Calculated properties

When the (v$_\text{S}$–O$_\text{S}$) defect complex in 2H-MoS$_2$ (2H polytype, at the measured lattice, charge 0, C3v symmetry) is calculated with RPBE, the interatomic distance d_O–Mo from the defect O, averaged over 3 adjacent Mo atoms is 2.057 Å.